Computed values

Compound & Symmetry & Theory & Remark & Electron effective mass [m₀] \\
\hline
MgY₂SnN₄ & No. 121 & HSE06 & - & 0.28 \\
Mg₂CdHg₄S₇ & No. 160 & mTASK & - & 0.17 \\
CsLuO₂ & No. 194 & r2SCAN & - & 0.45 \\
SrAu₂GeS₂Se₂ & No. 5 & HSE06 & - & 0.33 \\
SnSeS₄ & No. 10 & optB88-vdW & doubtful & 0.32 \\
Cs₂Li₂Cd₂Te₃Se & No. 5 & PBEsol & - & 0.17 \\
CdAg₂SnTe₄ & No. 121 & HSE06 & - & 0.07 \\
LiFeO₃ & No. 148 & r2SCAN & doubtful & 5.60 \\
Cu2GaBS4 & I-4 & MGGAC & - & 0.60 \\
MgBePb2P4 & I-4 & HSE06 & - & 0.21 \\
Ba₂Sr₄Se₃Te₃ & No. 12 & r2SCAN & doubtful & 0.39 \\
RbFeF₆ & No. 166 & r2SCAN & doubtful & 6.38 \\
Be₂HgZnSe₄ & No. 156 & r2SCAN & - & 0.15 \\
P₂Te₂S & No. 166 & r2SCAN+D3(BJ) & - & 0.10 \\
Fr5HBr4 & I4/m & r2SCAN & - & 0.57 \\
NaPbIrH₆ & No. 156 & optB88-vdW & - & 0.69 \\
Li₂Ca₂PAs & No. 187 & HSE06 & - & 0.46 \\
Sn₄S₇Te & No. 160 & BLYP & - & 0.44 \\
BaSn₂O₃ & No. 74 & LAK & - & 0.30 \\
CsLiHgTe2 & I-4m2 & mTASK & - & 0.25 \\
CsNaZnS₂ & No. 15 & optPBE-vdW & - & 0.27 \\
CaAgSeI & No. 166 & r2SCAN+D3(BJ) & - & 0.35 \\
NaSrSeCl & No. 160 & r2SCAN & - & 0.35 \\
Na₄SeS₃ & No. 156 & r2SCAN & - & 0.47 \\
Zn₂PbSeS₃ & No. 8 & r2SCAN+SOC & - & 0.18 \\
Li₂H₆S₃O & No. 8 & r2SCAN & - & 0.61 \\
Al2SeSBr2 & P-1 & r2SCAN+D3(BJ)-ATM & doubtful & 0.48 \\
Rb₂K₂Sr₃CaBi₄ & No. 42 & r2SCAN+D3(BJ) & - & 0.19 \\
ZrSi₃C₄ & No. 115 & GFN1-xTB (tight binding) & - & 0.83 \\
SrCa3N2F2 & R-3m & r2SCAN+D3(BJ)-ATM & - & 0.44 \\
Zn₄AsPN₆ & No. 8 & PBEsol & - & 0.26 \\
SrCa₂N₂ & No. 164 & r2SCAN & - & 0.28 \\